Calculated properties

| Crystal | Symmetry | Case | Theory | Result | lab value |
|---|---|---|---|---|---|
| AgZnInSe<sub>3</sub> | C222<sub>1</sub> | start: r²SCAN, carriers: holes | G0W0 from r2SCAN, with spin-orbit coupling where it matters, averaged at 300 K, over all directions | mean hole mass by G0W0 0.595 mₑ | - |
| BaIn2Sb4 | Pnma | - | HSE06 hybrid DFT | formation energy -0.46 eV per atom | - |
| Ga<sub>5</sub>As<sub>3</sub>S<sub>3</sub> | Cm | (1 0 1) surface | r2SCAN+rVV10 | surface energy 0.76 J/m² | - |
| zinc-blende BePo | F-43m | - | HSE06 hybrid DFT | calculated band gap 2.21 eV | - |
| MgZn4Se5 | I-4 | temperature: 300 | r2SCAN+rVV10 | lattice thermal conductivity in its best direction at 300 K by the Boltzmann equation in r2SCAN 13.69 W/(m K); mean lattice thermal conductivity with one isotope of each element at 300 K by the Boltzmann equation in r2SCAN 13.95 W/(m K); share of the heat-carrying phonons' scattering that is by four-phonon collisions at 300 K by the Boltzmann equation in r2SCAN 14.1 %; free path beyond which half of the heat is carried at 300 K by the Boltzmann equation in r2SCAN 242.2 nm; lattice thermal conductivity along a at 300 K by the Boltzmann equation in r2SCAN 13.69 W/(m K); lattice thermal conductivity along b at 300 K by the Boltzmann equation in r2SCAN 13.69 W/(m K) | - |
| Li<sub>7</sub>TaO<sub>6</sub> | R3 | - | r2SCAN meta-GGA | formation energy -2.38 eV per atom | - |
| Y<sub>4</sub>PtZn | F-43m | - | r2SCAN meta-GGA | shear modulus 28 GPa; Young's modulus 72 GPa | - |
| LiPu<sub>4</sub>Ir<sub>3</sub> | Im-3m | - | r2SCAN meta-GGA | shear modulus 31 GPa; Young's modulus 86 GPa | - |
| chalcopyrite ZnSnAs<sub>2</sub> | I-42d | - | r2SCAN+rVV10 | formation energy -0.25 eV per atom | formation enthalpy = -58.6 kJ/mol |
| Pd<sub>5</sub>B<sub>3</sub> | I4/mcm | (0 0 1) surface | r2SCAN meta-GGA | work function 4.46 eV | - |
| Ca2NbN2 | P-3m1 | - | r2SCAN+rVV10 | net magnetic moment 0.00 μB per atom | - |
| Al2SiTe | I-42d | - | AMSET without the carriers' screening of phonons (r2SCAN's bands fitted to HSE06's, with spin-orbit coupling) | share of polar phonons in the pure crystal's scattering of holes at 600 K 88 %; ratio of the best axis's peak power factor with holes at 600 K by AMSET to the worst axis's at that doping 1.1; peak power factor with holes at 600 K by AMSET along the best axis 33.3 μW/(cm K²); conductivity with 10¹⁹ holes per cm³ at 600 K by AMSET 69 S/cm; mobility with 10¹⁹ holes per cm³ at 600 K by AMSET 43 cm²/(V s) | - |